Relaxed structures from a DFT study of Ga on Si's site near the interface of amorphous SiO2 on amorphous InGaZnO4

They can include metastable forms and reference structures, such as a clean host or a free molecule. Learned potentials proposed many of the starting structures, and made any amorphous part.

A periodic cell (Ga21In20O150Si34Zn20, charge -1), relaxed in r2SCAN:
245
Lattice="11 0 0 0 11 0 0 0 26.3236" pbc="T T T"
O 4.792 10.294 0.02
Si 9.328 10.071 0.116
O 7.638 9.966 0.199
O 9.781 0.55 0.405
O 6.743 1.885 0.378
O 1.573 7.478 0.509
Zn 8.851 2.138 0.628
O 4.668 3.736 0.569
Zn 0.474 5.786 0.597
Ga 6.293 0.158 0.741
O 2.189 2.502 0.738
O 2.144 10.446 0.801
In 5.429 5.779 0.932
O 9.568 6.021 0.993
O 6.685 7.435 1.133
O 10.024 9.037 1.177
In 8.664 7.564 1.917
Ga 0.936 8.712 1.92
Zn 2.992 3.892 2
In 1.902 1.004 2.206
O 9.027 3.245 2.182
O 1.068 4.731 2.19
O 6.054 10.79 2.495
O 4.303 5.402 2.665
Zn 4.622 9.391 2.74
O 2.715 8.466 2.833
Ga 10.684 3.617 2.853
O 10.954 7.469 3.077
O 0.75 10.259 3.114
O 5.994 2.842 3.151
O 0.418 2.004 3.29
O 3.513 10.943 3.329
Zn 7.854 2.503 3.498
O 3.125 2.552 3.457
O 8.168 8.587 3.644
Zn 3.666 6.994 3.74
Ga 5.563 4.512 3.783
O 7.03 5.625 3.849
Zn 0.783 5.905 3.94
Zn 7.402 10.311 3.896
In 5.029 1.22 4.024
O 5.147 8.207 4.249
Ga 2.237 9.867 4.165
O 8.55 0.848 4.251
O 10.368 4.521 4.481
In 10.637 0.638 4.679
Zn 6.832 7.408 4.843
In 9.943 8.179 4.788
O 2.425 6.139 4.919
Ga 2.571 2.245 5.2
In 8.413 4.957 5.347
O 6.134 10.891 5.281
O 1.761 0.592 5.394
O 4.792 4.624 5.447
O 7.284 3.176 5.561
O 2.712 9.023 5.687
O 10.672 9.825 5.701
O 8.545 6.979 5.789
O 4.276 1.929 5.923
Zn 5.024 9.306 5.989
O 0.185 6.976 6.066
O 10.09 1.88 6.33
O 1.873 3.603 6.279
Ga 3.184 5.028 6.301
In 7.918 1.282 6.398
Zn 10.878 3.666 6.37
Ga 1.885 7.554 6.483
Ga 5.65 3.557 6.753
O 6.215 7.958 6.961
O 9.451 4.78 7.214
In 2.051 10.516 7.259
O 8.239 10.464 7.322
O 3.061 6.468 7.415
Ga 10.057 6.579 7.537
O 6.155 1.898 7.648
Zn 10.093 9.8 7.565
O 4.26 10.202 7.573
Ga 4.533 1.025 7.684
O 6.605 4.93 7.698
O 4.003 3.964 7.88
Ga 7.557 8.841 7.854
O 1.522 8.634 8.077
O 2.758 1.333 8.199
O 9.253 8.107 8.224
O 0.322 0.029 8.38
Zn 10.338 1.675 8.391
Ga 2.376 3.11 8.438
Zn 5.714 6.649 8.421
O 8.464 2.234 8.516
Ga 7.964 4.054 8.65
O 0.529 3.265 8.725
O 0.459 6.098 8.719
In 2.304 7.031 9.377
Ga 6.819 1.549 9.538
O 4.377 7.69 9.5
O 6.88 9.195 9.548
O 5.035 0.784 9.679
Ga 10.837 4.69 9.718
In 4.797 9.673 9.739
O 9.006 5.098 9.754
Zn 4.786 4.184 9.852
Zn 0.79 9.706 9.873
O 6.583 3.378 10.029
O 3.072 3.16 10.225
O 6.329 6.212 10.465
O 2.77 10.203 10.467
O 3.478 5.634 10.59
O 10.204 10.456 10.726
In 3.074 1.217 10.814
O 1.28 8.111 10.922
In 8.344 9.632 10.946
O 7.54 0.748 11.042
Ga 8.027 5.93 11.156
O 9.632 2.586 11.315
Ga 4.779 6.825 11.34
O 0.551 5.036 11.379
O 9.007 7.429 11.616
Ga 10.456 1.012 11.739
Zn 2.424 4.415 11.72
O 1.224 1.476 11.83
In 7.574 2.78 12.032
O 4.711 8.705 11.998
In 0.214 7.034 12.361
O 8.192 4.701 12.473
In 2.586 9.383 12.457
O 5.563 2.526 12.65
Zn 10.227 4.018 12.562
O 3.608 0.648 12.809
O 7.572 9.442 12.862
O 4.559 6.059 13.065
O 9.85 0.107 13.324
O 2.775 3.672 13.392
O 2.061 7.548 13.38
Ga 5.78 9.144 13.495
Zn 7.861 0.229 13.646
Si 4.925 1.308 13.567
Zn 8.527 7.855 13.563
O 10.463 5.628 13.733
O 10.382 8.508 13.664
O 5.892 0.016 13.792
O 1.311 10.411 13.791
In 1.813 1.848 13.886
O 10.777 2.684 13.977
O 8.153 2.085 14.066
Si 10.78 10.003 14.11
In 4.677 4.092 14.222
Ga 3.512 6.986 14.26
O 6.569 7.64 14.318
O 4.12 8.824 14.711
O 4.492 2.064 14.904
Si 9.467 2.551 14.925
O 6.288 5.013 15.112
Si 9.788 5.476 15.176
O 8.541 6.54 15.285
Si 6.871 6.449 15.398
O 9.175 4.033 15.516
O 3.535 5.81 15.653
O 10.329 10.091 15.679
O 1.784 1.763 15.914
O 9.713 1.589 16.21
O 10.943 5.808 16.242
Si 4.073 9.518 16.221
O 5.384 10.428 16.352
O 2.753 10.367 16.528
O 7.876 10.792 16.473
Si 9.476 0.055 16.641
O 6.507 7.01 16.893
O 4.326 3.768 16.981
Si 2.372 0.874 17.076
Si 3.548 5.178 17.14
Si 6.492 0.164 17.241
O 6.219 1.758 17.318
O 4.221 8.337 17.296
O 2.034 4.981 17.687
Si 0.508 5.533 17.699
Si 4.865 2.504 17.837
O 3.685 1.417 17.889
Si 5.32 7.332 17.93
O 4.429 6.013 18.228
O 9.877 10.749 18.175
O 1.285 0.752 18.279
O 0.475 6.995 18.398
O 10.564 4.515 18.532
O 6.496 10.565 18.753
Si 10.902 0.637 19.063
O 10.099 2.025 19.293
O 5.258 3.069 19.322
O 5.975 8.011 19.264
O 2.562 8.035 19.645
Si 10.351 3.526 19.785
Si 1.108 7.347 19.817
Si 5.949 9.537 19.865
O 4.395 9.829 20.245
O 3.127 4.044 20.458
O 0.212 10.99 20.509
Si 4.708 3.815 20.628
O 0.159 8.373 20.618
O 0.672 3.46 20.707
O 9.121 4.058 20.72
O 1.282 5.992 20.664
O 5.34 5.294 20.873
Si 3.351 8.769 20.853
Si 1.766 4.539 21.137
O 6.759 9.722 21.244
Si 0.639 9.72 21.39
O 4.082 7.598 21.724
O 2.235 9.595 21.692
O 4.986 2.932 21.956
Si 5.056 6.349 22.066
Si 8.837 3.935 22.305
O 6.51 6.926 22.429
O 7.546 3.014 22.567
O 1.927 4.65 22.733
O 6.106 0.787 22.85
O 8.94 8.02 22.837
O 10.903 9.804 22.808
Si 6.8 10.326 22.763
Si 6.109 2.386 22.979
O 10.173 3.39 23.028
O 8.571 5.391 23.03
O 8.384 10.585 23.061
Si 7.888 6.868 23.229
O 4.397 5.51 23.316
Si 9.471 9.453 23.424
O 6.154 9.328 23.833
Si 2.946 5.039 23.91
O 5.74 2.836 24.495
Si 10.598 3.423 24.598
O 2.399 6.35 24.703
O 0.773 2.34 24.83
O 3.001 3.694 24.821
O 7.618 6.92 24.834
O 9.676 9.385 25.012
O 3.027 0.923 25.116
O 2.862 9.079 25.069
O 10.936 4.92 25.175
Si 2.279 2.361 25.448
O 9.169 3.156 25.355
In 8.727 5.253 25.642
Si 2.779 7.57 25.708
In 6.216 8.445 25.654
Si 3.186 10.473 25.889
Si 5.951 3.193 26.064
O 6.877 4.54 26.243
O 4.331 7.268 26.187

A periodic cell (Ga21In20O150Si34Zn20, charge -1), relaxed in r2SCAN:
245
Lattice="11 0 0 0 11 0 0 0 26.3236" pbc="T T T"
O 6.888 4.546 0.041
Si 9.319 10.083 0.108
O 4.744 10.297 0.09
O 7.627 9.976 0.18
O 9.761 0.565 0.402
O 6.716 1.895 0.394
O 1.566 7.476 0.527
Zn 8.838 2.155 0.644
O 4.637 3.767 0.579
Zn 0.469 5.79 0.609
Ga 6.281 0.162 0.737
O 2.161 2.506 0.746
O 2.081 10.43 0.814
In 5.425 5.807 0.963
O 9.57 6.038 1.023
O 6.695 7.458 1.159
O 10.014 9.061 1.186
Ga 0.937 8.751 1.913
Zn 3.003 3.901 1.994
In 8.678 7.585 1.955
In 1.887 1.018 2.217
O 9.049 3.253 2.202
O 1.074 4.752 2.216
O 6.076 10.815 2.501
O 4.313 5.427 2.692
Zn 4.628 9.417 2.709
O 2.701 8.486 2.839
Ga 10.691 3.643 2.894
O 10.947 7.507 3.096
O 0.743 10.287 3.14
O 6.017 2.885 3.16
O 0.446 2.042 3.344
O 3.514 10.96 3.31
Zn 7.874 2.53 3.527
O 3.15 2.568 3.451
Zn 3.666 7.024 3.745
O 8.179 8.601 3.693
Ga 5.585 4.55 3.799
O 7.05 5.673 3.9
Zn 0.793 5.944 3.939
Zn 7.408 10.336 3.917
In 5.035 1.249 3.999
O 5.151 8.236 4.218
Ga 2.247 9.883 4.169
O 8.572 0.864 4.27
O 10.365 4.57 4.518
In 10.658 0.65 4.708
In 9.966 8.225 4.822
O 2.428 6.177 4.938
Zn 6.833 7.445 4.871
Ga 2.592 2.27 5.193
O 6.114 10.918 5.271
O 1.8 0.612 5.395
In 8.411 5.008 5.408
O 4.803 4.662 5.455
O 7.315 3.204 5.56
O 2.74 9.035 5.694
O 10.758 9.838 5.747
O 4.304 1.968 5.919
O 8.582 7.034 5.882
Zn 5.003 9.34 5.947
O 0.194 7.007 6.105
O 10.115 1.931 6.329
O 1.89 3.621 6.276
Ga 3.189 5.045 6.302
In 7.946 1.318 6.409
Zn 10.896 3.722 6.389
Ga 1.897 7.578 6.508
Ga 5.664 3.574 6.744
O 6.198 7.971 6.909
O 8.295 10.428 7.157
In 2.088 10.537 7.25
O 9.442 4.812 7.292
O 3.022 6.451 7.453
O 6.194 1.924 7.648
Ga 10.045 6.642 7.562
Zn 10.124 9.838 7.614
O 4.291 10.229 7.565
Ga 4.581 1.048 7.672
O 6.641 4.966 7.652
Ga 7.555 8.87 7.763
O 4.031 3.978 7.878
O 1.549 8.66 8.106
O 2.813 1.344 8.212
O 9.226 8.154 8.327
O 0.382 0.081 8.365
Zn 10.394 1.716 8.359
Ga 2.408 3.119 8.448
Zn 5.71 6.671 8.388
O 8.51 2.229 8.53
Ga 7.996 4.075 8.623
O 0.563 3.312 8.722
O 0.39 6.141 8.775
In 2.276 7.015 9.413
O 6.896 9.302 9.447
O 4.355 7.711 9.481
Ga 6.862 1.565 9.59
O 5.116 0.788 9.697
In 4.821 9.684 9.702
Zn 4.839 4.142 9.821
Ga 10.832 4.688 9.783
O 8.978 4.962 9.937
Zn 0.871 9.751 9.871
O 6.65 3.426 9.958
O 3.129 3.145 10.219
O 6.386 6.372 10.372
O 2.856 10.181 10.488
O 10.143 10.378 10.539
O 3.592 5.629 10.58
In 3.098 1.208 10.824
In 8.465 9.26 10.789
O 1.272 8.136 10.959
O 7.782 0.879 11.069
Ga 7.942 5.887 11.22
O 0.713 5.139 11.31
Ga 4.836 6.869 11.305
O 9.917 2.719 11.416
Ga 10.4 0.925 11.584
O 9.035 7.31 11.645
O 1.202 1.149 11.729
Zn 2.633 4.449 11.729
In 7.865 2.885 11.919
O 4.703 8.677 12.039
O 5.718 2.496 12.323
In 0.249 6.939 12.391
In 2.566 9.259 12.432
O 7.466 4.798 12.611
O 7.491 9.362 12.63
Zn 0.123 3.775 12.761
O 3.637 0.854 12.868
Zn 7.823 0.262 13.133
O 4.714 6.027 13.052
O 2.068 3.59 13.228
O 9.832 10.986 13.152
O 2.149 7.387 13.331
Si 5.059 1.476 13.447
Ga 5.781 9.191 13.526
O 10.343 5.464 13.622
Zn 8.533 7.939 13.575
O 5.914 0.084 13.687
O 10.409 8.441 13.656
In 5.688 4.252 13.84
O 1.322 10.316 13.801
In 1.802 1.621 13.856
O 8.133 2.057 13.94
O 10.778 2.402 14.146
Si 10.753 9.972 14.053
Ga 3.586 6.867 14.28
O 6.745 7.854 14.522
O 4.895 2.493 14.675
O 4.144 8.765 14.725
Si 9.377 2.46 14.926
Si 9.812 5.38 15.14
O 9.086 3.979 15.433
O 6.342 5.297 15.439
O 8.712 6.584 15.377
Si 7.069 6.678 15.628
O 10.259 10.129 15.593
O 2.099 1.676 15.848
O 3.497 5.891 15.751
O 0.065 5.561 16.141
Si 4.095 9.46 16.242
O 9.477 1.554 16.267
O 5.323 10.494 16.274
O 2.744 10.237 16.628
O 7.822 10.614 16.582
Si 9.392 10.992 16.642
Si 2.459 0.797 17.097
O 4.348 3.705 17.056
Si 3.639 5.145 17.149
O 6.766 7.219 17.13
Si 6.439 0.109 17.257
O 4.37 8.337 17.347
O 6.251 1.717 17.351
Si 0.581 5.421 17.647
O 2.127 4.959 17.757
O 3.756 1.315 17.949
Si 4.898 2.456 17.894
Si 5.431 7.334 18.039
O 9.925 10.683 18.136
O 1.274 0.822 18.204
O 4.591 5.969 18.21
O 0.44 6.906 18.306
O 10.625 4.413 18.491
O 6.342 10.503 18.762
Si 10.923 0.603 19.017
O 10.09 1.961 19.311
O 5.277 2.991 19.395
O 5.933 7.974 19.454
O 2.502 7.976 19.602
Si 1.04 7.287 19.739
Si 10.376 3.468 19.772
Si 5.858 9.533 19.946
O 4.298 9.785 20.318
O 0.284 10.93 20.437
O 3.141 4.073 20.48
O 0.076 8.319 20.527
O 1.204 5.949 20.62
O 0.691 3.405 20.71
Si 4.711 3.781 20.664
O 9.145 4.028 20.694
O 5.391 5.238 20.914
Si 3.272 8.67 20.85
Si 1.75 4.528 21.128
Si 0.578 9.638 21.335
O 6.682 9.815 21.299
O 4 7.489 21.704
O 2.144 9.437 21.721
O 4.941 2.91 22.013
Si 5.035 6.306 22.075
Si 8.82 3.928 22.274
O 7.527 3.002 22.531
O 6.451 6.955 22.463
O 1.9 4.677 22.726
O 10.811 9.793 22.729
Si 6.735 10.354 22.836
O 8.88 8.021 22.854
O 6.063 0.814 22.997
Si 6.095 2.416 23.022
O 10.145 3.4 23.033
O 8.528 5.388 22.973
O 8.321 10.586 23.137
Si 7.847 6.849 23.226
O 4.386 5.474 23.336
Si 9.422 9.45 23.429
Si 2.926 5.022 23.911
O 6.076 9.331 23.875
O 5.772 2.944 24.524
Si 10.562 3.429 24.603
O 2.397 6.327 24.734
O 0.728 2.337 24.847
O 2.968 3.667 24.81
O 7.592 6.881 24.839
O 9.694 9.389 25.012
O 2.984 0.907 25.141
O 2.846 9.07 25.09
O 10.906 4.921 25.192
O 9.129 3.168 25.361
Si 2.239 2.35 25.454
In 8.713 5.26 25.685
Si 2.771 7.559 25.723
In 6.214 8.432 25.67
Si 3.148 10.461 25.916
Si 5.943 3.224 26.108
O 4.326 7.275 26.21

A periodic cell (Ga21In20O150Si34Zn20, net moment 1 μB), relaxed in HSE06:
245
Lattice="11 0 0 0 11 0 0 0 26.3236" pbc="T T T"
O 6.879 4.55 0.004
O 4.772 10.317 0.016
Si 9.333 10.08 0.079
O 7.641 9.964 0.162
O 9.772 0.55 0.404
O 6.728 1.891 0.425
O 1.563 7.488 0.521
Zn 8.853 2.146 0.585
O 4.655 3.752 0.573
Zn 0.44 5.802 0.598
Ga 6.29 0.148 0.721
O 2.17 2.496 0.729
O 2.148 10.449 0.814
In 5.399 5.797 0.923
O 9.534 6.045 0.998
O 6.653 7.455 1.117
O 10.009 9.043 1.152
In 8.627 7.608 1.862
Ga 0.94 8.717 1.913
Zn 2.992 3.874 1.986
In 1.905 1.001 2.201
O 9.057 3.213 2.177
O 1.048 4.723 2.194
O 6.053 10.77 2.481
O 4.317 5.403 2.672
Zn 4.618 9.383 2.737
O 2.73 8.464 2.837
Ga 10.693 3.594 2.867
O 10.977 7.481 3.075
O 0.754 10.25 3.117
O 5.993 2.822 3.194
O 0.442 1.992 3.32
Zn 7.855 2.468 3.448
O 3.512 10.94 3.351
O 3.126 2.534 3.451
O 8.165 8.552 3.641
Ga 5.542 4.494 3.792
Zn 3.667 6.991 3.754
O 7.007 5.595 3.91
Zn 0.787 5.898 3.912
Zn 7.407 10.296 3.864
In 5.031 1.196 4.027
O 8.551 0.835 4.243
Ga 2.24 9.848 4.157
O 5.148 8.208 4.273
O 10.355 4.5 4.501
In 10.631 0.619 4.669
Zn 6.843 7.389 4.843
In 9.948 8.162 4.756
O 2.417 6.124 4.925
Ga 2.554 2.204 5.178
In 8.406 4.921 5.345
O 6.161 10.889 5.28
O 1.735 0.562 5.408
O 4.753 4.569 5.45
O 7.276 3.155 5.609
O 2.667 9.009 5.694
O 10.574 9.824 5.701
O 8.586 6.938 5.797
O 4.25 1.874 5.921
Zn 5.043 9.308 5.994
O 0.183 6.99 6.057
O 10.073 1.853 6.325
O 1.855 3.555 6.268
Ga 3.148 4.982 6.289
In 7.899 1.246 6.368
Zn 10.853 3.643 6.358
Ga 1.883 7.526 6.486
Ga 5.631 3.514 6.738
O 6.237 7.969 6.976
O 9.403 4.771 7.262
In 2.018 10.48 7.252
O 3.013 6.403 7.426
O 8.212 10.51 7.426
Ga 9.998 6.608 7.468
Zn 10.069 9.791 7.578
O 4.245 10.165 7.588
Ga 4.501 0.982 7.671
O 6.121 1.848 7.652
O 6.539 4.889 7.718
O 3.966 3.889 7.871
Ga 7.533 8.873 7.903
O 1.535 8.614 8.101
O 2.738 1.26 8.217
O 9.211 8.107 8.233
Zn 10.327 1.637 8.35
Ga 2.358 3.034 8.427
Zn 5.671 6.664 8.384
O 0.318 10.981 8.435
O 8.456 2.23 8.52
Ga 7.946 4.04 8.603
O 0.522 3.246 8.722
O 0.361 6.121 8.705
In 2.249 6.997 9.365
Ga 6.788 1.521 9.481
O 4.315 7.688 9.494
O 6.851 9.212 9.597
O 5.021 0.734 9.725
Ga 10.774 4.684 9.658
Zn 4.796 4.137 9.758
In 4.747 9.643 9.768
O 8.934 4.934 9.899
O 6.58 3.331 10.012
Zn 0.846 9.677 9.96
O 3.094 3.047 10.216
O 6.302 6.233 10.364
O 3.484 5.583 10.481
O 2.818 10.129 10.733
O 10.219 10.419 10.797
In 3.066 1.135 10.896
O 7.617 0.801 10.982
O 1.288 8.046 10.967
In 8.309 9.696 10.956
Ga 7.936 5.938 11.142
O 0.544 5.042 11.284
Ga 4.76 6.77 11.277
O 9.831 2.611 11.459
Zn 2.412 4.336 11.51
O 8.949 7.375 11.652
Ga 10.53 0.938 11.812
In 7.825 2.775 11.844
O 1.254 1.528 11.939
O 4.744 8.554 12.047
In 0.118 6.97 12.318
O 7.623 4.752 12.522
O 5.759 2.631 12.554
Zn 10.792 3.874 12.681
In 2.658 8.982 12.701
O 4.596 5.773 12.925
O 7.512 9.492 12.86
O 3.625 1.123 12.973
O 2.023 7.076 13.324
O 9.89 0.077 13.382
O 2.273 4.034 13.382
Si 5.081 1.491 13.523
Zn 8.506 7.922 13.566
Ga 5.729 9.15 13.569
Zn 7.893 0.246 13.696
O 10.269 5.535 13.654
O 10.374 8.455 13.672
O 5.91 0.15 13.75
In 5.967 4.498 13.781
O 1.349 10.235 13.758
In 1.865 1.972 13.941
O 8.212 2.141 13.995
Ga 2.984 5.672 13.956
Si 10.815 9.934 14.132
O 10.855 2.636 14.18
O 6.683 7.744 14.473
O 4.084 9.196 14.556
O 5.101 2.664 14.675
Si 9.449 2.561 14.981
Si 9.818 5.465 15.2
O 9.124 4.048 15.531
O 6.472 5.261 15.534
O 8.726 6.663 15.46
O 3.542 5.71 15.646
Si 7.079 6.708 15.681
O 10.352 10.076 15.692
O 2.364 1.852 15.861
O 0.112 5.636 16.139
Si 4.071 9.597 16.142
O 9.641 1.563 16.232
O 5.361 10.552 16.338
O 7.879 10.733 16.51
O 2.754 10.376 16.638
Si 9.477 0.016 16.663
Si 2.518 0.918 17.131
O 4.411 3.676 17.102
Si 3.639 5.091 17.102
O 6.721 7.307 17.128
O 4.301 8.347 17.118
Si 6.501 0.145 17.288
O 6.286 1.744 17.412
O 2.13 4.904 17.712
Si 0.622 5.474 17.653
Si 5.321 7.411 17.944
Si 4.95 2.473 18.004
O 1.229 0.989 18.099
O 3.781 1.357 18.07
O 4.528 6.023 18.11
O 9.929 10.761 18.181
O 0.58 6.968 18.285
O 10.608 4.524 18.495
O 6.468 10.515 18.773
Si 10.947 0.71 19.013
O 10.098 2.052 19.309
O 5.783 8.046 19.37
O 5.348 3.035 19.472
O 2.602 8.084 19.611
Si 1.153 7.367 19.723
Si 10.358 3.564 19.768
Si 5.878 9.573 19.934
O 0.387 0.019 20.395
O 4.349 9.918 20.356
O 3.136 4.022 20.473
O 0.164 8.396 20.48
O 1.332 6.028 20.596
O 0.667 3.515 20.702
Si 4.71 3.823 20.71
O 9.119 4.092 20.691
O 5.312 5.314 20.913
Si 3.334 8.784 20.879
Si 1.779 4.579 21.114
Si 0.629 9.719 21.303
O 6.735 9.764 21.278
O 4.05 7.611 21.749
O 2.182 9.533 21.729
O 4.948 2.979 22.063
Si 5.031 6.377 22.094
Si 8.821 3.957 22.273
O 7.535 3.03 22.535
O 6.481 6.96 22.452
O 1.923 4.72 22.709
O 10.809 9.853 22.665
O 8.911 8.039 22.839
Si 6.756 10.355 22.798
O 6.081 0.82 22.894
Si 6.114 2.415 23.016
O 10.152 3.417 23.009
O 8.547 5.408 22.992
O 8.331 10.601 23.117
Si 7.873 6.876 23.219
O 4.381 5.548 23.353
Si 9.444 9.478 23.394
O 6.091 9.354 23.849
Si 2.926 5.057 23.91
O 5.797 2.872 24.538
Si 10.566 3.45 24.578
O 2.372 6.347 24.734
O 0.735 2.368 24.833
O 2.968 3.697 24.803
O 7.611 6.914 24.828
O 9.729 9.424 24.974
O 2.982 0.925 25.111
O 2.84 9.086 25.08
O 10.889 4.939 25.174
O 9.134 3.184 25.328
Si 2.245 2.368 25.435
In 6.195 8.441 25.631
In 8.703 5.265 25.651
Si 2.76 7.579 25.712
Si 3.17 10.483 25.885
Si 5.958 3.208 26.107
O 4.312 7.279 26.188

A periodic cell (Ga21In20O150Si34Zn20, charge -1), relaxed in HSE06:
245
Lattice="11 0 0 0 11 0 0 0 26.3236" pbc="T T T"
O 6.876 4.553 0.001
Si 9.311 10.07 0.089
O 7.622 9.963 0.166
O 9.754 0.547 0.372
O 6.72 1.893 0.411
O 1.548 7.498 0.517
Zn 8.845 2.146 0.598
O 4.647 3.758 0.559
Zn 0.43 5.803 0.606
Ga 6.279 0.155 0.72
O 2.174 2.509 0.719
O 2.159 10.476 0.801
In 5.388 5.797 0.921
O 9.523 6.05 0.99
O 6.647 7.45 1.111
O 9.987 9.048 1.174
In 8.615 7.598 1.881
Ga 0.928 8.701 1.935
Zn 2.975 3.881 1.998
In 1.911 1.008 2.198
O 9.033 3.212 2.185
O 1.033 4.724 2.193
O 6.051 10.764 2.473
O 4.308 5.396 2.667
O 2.717 8.46 2.834
Zn 4.622 9.376 2.752
Ga 10.675 3.594 2.867
O 10.959 7.468 3.08
O 0.753 10.246 3.106
O 5.979 2.818 3.176
O 0.413 1.979 3.281
O 3.514 10.934 3.335
O 3.104 2.526 3.444
Zn 7.846 2.483 3.491
O 8.158 8.551 3.649
Ga 5.541 4.489 3.789
Zn 3.653 6.985 3.753
O 7.003 5.593 3.911
Zn 0.769 5.89 3.942
Zn 7.4 10.294 3.877
In 5.032 1.188 4.025
Ga 2.238 9.858 4.157
O 8.55 0.826 4.253
O 5.14 8.187 4.262
O 10.341 4.498 4.496
In 10.636 0.613 4.657
In 9.941 8.163 4.769
O 2.416 6.114 4.923
Zn 6.832 7.382 4.862
Ga 2.564 2.2 5.189
O 6.131 10.858 5.263
O 1.746 0.55 5.383
O 4.751 4.559 5.444
In 8.391 4.928 5.375
O 7.291 3.138 5.566
O 2.674 8.999 5.682
O 10.606 9.818 5.697
O 8.583 6.943 5.798
O 4.263 1.877 5.906
Zn 5.028 9.291 5.993
O 0.189 6.982 6.053
O 1.857 3.562 6.242
O 10.114 1.847 6.312
Ga 3.15 4.974 6.295
In 7.944 1.262 6.387
Zn 10.868 3.645 6.357
Ga 1.889 7.524 6.491
Ga 5.628 3.506 6.738
O 6.237 7.95 6.96
In 2.017 10.473 7.248
O 9.435 4.774 7.255
O 3.016 6.398 7.425
O 8.223 10.479 7.373
Ga 10.025 6.601 7.484
O 6.13 1.83 7.615
O 6.588 4.899 7.639
Zn 10.082 9.785 7.578
O 4.237 10.147 7.583
Ga 4.505 0.962 7.671
O 3.978 3.888 7.879
Ga 7.539 8.854 7.883
O 2.734 1.269 8.144
O 1.542 8.606 8.093
O 9.225 8.101 8.224
Zn 10.354 1.641 8.361
O 8.478 2.229 8.449
Zn 5.695 6.646 8.399
O 0.322 10.972 8.44
Ga 2.382 3.02 8.465
Ga 7.95 4.036 8.598
O 0.544 3.246 8.727
O 0.384 6.114 8.712
Ga 6.779 1.517 9.444
In 2.273 6.994 9.377
O 4.333 7.67 9.494
O 6.862 9.184 9.575
O 5.014 0.725 9.684
Ga 10.784 4.68 9.664
Zn 4.809 4.114 9.814
In 4.759 9.627 9.781
O 6.606 3.34 9.92
O 8.947 4.925 9.889
Zn 0.877 9.693 9.989
O 3.112 3.023 10.236
O 6.312 6.197 10.365
O 3.495 5.569 10.503
O 2.836 10.143 10.749
O 10.262 10.413 10.836
O 7.664 0.763 10.859
In 8.331 9.713 10.923
In 3.14 1.141 11.018
O 1.297 8.037 10.96
Ga 7.932 5.87 11.185
O 0.548 5.016 11.296
Ga 4.788 6.738 11.316
O 9.8 2.569 11.459
Zn 2.413 4.324 11.533
O 8.962 7.311 11.662
In 7.777 2.699 11.846
Ga 10.568 0.934 11.863
O 1.28 1.558 11.982
O 4.764 8.549 12.035
O 5.75 2.48 12.341
In 0.132 6.959 12.328
O 7.591 4.674 12.538
Zn 10.723 3.857 12.659
In 2.681 8.981 12.717
O 7.543 9.498 12.816
O 4.654 5.744 12.951
O 3.634 1.1 13.062
O 2.055 7.067 13.302
O 9.898 0.066 13.415
O 2.335 4.057 13.408
Si 5.129 1.557 13.546
Zn 8.497 7.915 13.538
Ga 5.746 9.203 13.548
O 5.934 0.15 13.734
O 10.27 5.52 13.656
O 10.37 8.434 13.684
Zn 7.897 0.222 13.754
In 5.911 4.286 13.829
O 1.349 10.195 13.761
In 1.932 2.043 13.998
O 8.224 2.12 14.019
Ga 3.047 5.694 13.964
Si 10.821 9.91 14.146
O 10.863 2.643 14.161
O 6.689 7.803 14.466
O 4.093 9.206 14.545
O 5.08 2.602 14.747
Si 9.471 2.555 14.982
Si 9.797 5.463 15.195
O 8.698 6.652 15.44
O 9.133 4.037 15.545
O 6.425 5.287 15.482
Si 7.045 6.716 15.638
O 3.481 5.791 15.688
O 10.361 10.051 15.713
O 2.117 1.917 15.975
O 0.082 5.669 16.147
Si 4.081 9.64 16.119
O 9.694 1.561 16.238
O 5.381 10.576 16.329
O 7.895 10.766 16.506
O 2.764 10.437 16.583
Si 9.499 0.02 16.666
O 4.385 3.747 17.144
Si 3.608 5.149 17.128
O 6.695 7.315 17.096
O 4.289 8.407 17.126
Si 2.487 0.942 17.16
Si 6.511 0.188 17.271
O 6.306 1.785 17.411
O 2.1 4.95 17.749
Si 0.591 5.507 17.656
Si 5.312 7.452 17.924
O 3.796 1.387 18.026
Si 4.955 2.511 17.967
O 4.491 6.088 18.137
O 9.933 10.762 18.193
O 1.293 0.894 18.252
O 0.538 6.998 18.3
O 10.579 4.552 18.499
O 6.479 10.558 18.764
Si 10.935 0.696 19.059
O 10.107 2.064 19.297
O 5.799 8.082 19.351
O 5.349 3.035 19.461
O 2.583 8.127 19.595
Si 1.148 7.388 19.724
Si 10.347 3.577 19.759
Si 5.888 9.606 19.913
O 4.357 9.945 20.341
O 0.268 0.025 20.484
O 3.129 4.002 20.482
O 0.164 8.395 20.516
O 1.364 6.047 20.585
O 0.653 3.541 20.698
Si 4.708 3.818 20.695
O 9.107 4.09 20.69
O 5.293 5.317 20.898
Si 3.333 8.817 20.856
Si 1.779 4.59 21.105
Si 0.616 9.718 21.343
O 6.741 9.787 21.264
O 4.043 7.632 21.72
O 2.189 9.575 21.713
O 4.958 2.978 22.053
Si 5.015 6.391 22.069
Si 8.818 3.955 22.272
O 6.47 6.96 22.428
O 7.541 3.018 22.537
O 1.908 4.736 22.703
O 10.843 9.796 22.739
O 8.9 8.026 22.834
Si 6.773 10.356 22.789
O 6.093 0.817 22.908
Si 6.116 2.415 23.013
O 10.149 3.423 23.012
O 8.529 5.403 22.991
O 8.353 10.593 23.104
Si 7.852 6.871 23.211
O 4.364 5.571 23.334
Si 9.442 9.452 23.412
O 6.116 9.344 23.836
Si 2.914 5.075 23.9
O 5.792 2.885 24.529
Si 10.563 3.458 24.581
O 2.362 6.363 24.728
O 0.736 2.379 24.829
O 2.964 3.714 24.789
O 7.584 6.906 24.817
O 9.688 9.379 24.996
O 2.985 0.942 25.091
O 2.833 9.098 25.074
O 10.884 4.949 25.172
O 9.136 3.187 25.337
Si 2.248 2.382 25.427
In 8.695 5.27 25.645
In 6.187 8.447 25.631
Si 2.749 7.593 25.712
Si 3.171 10.5 25.871
Si 5.954 3.213 26.101
O 4.3 7.288 26.19
O 4.776 10.327 26.307
